crystal; symmetry; theory; bulk modulus K [GPa]
Ga2Os; Fddd; r²SCAN; 202
SrZr4N6; P2/m; r²SCAN; 148